Computed values

Formula; Symmetry; System; Theory; Remark; Result
tetragonal BaYSe2F; P4/mmm, #123; neutral interstitial O atom, 30-atom cell, chemical potentials of the pure elements; HSE06 hybrid DFT; doubtful: it includes the strain energy of another functional's geometry; formation energy -1.2 eV
monoclinic In5GaP4As2; Cm, #8; -; DFT (PBEsol); -; volume 25 Å³/atom
A15 triniobium aluminide; Pm-3n, #223; Pt substituting for Al, 25% Pt doping; r2SCAN meta-GGA; -; "lattice constant a 5.177 Å; mean distance from the doped site to its 12 nearest neighbours 2.925 Å; change in volume per atom -0.448 %"
tetragonal Y4ScAs5; I4/m, #87; -; r2SCAN+SOC; -; density of states within about 0.2 eV of the Fermi level 0.086 states/eV per atom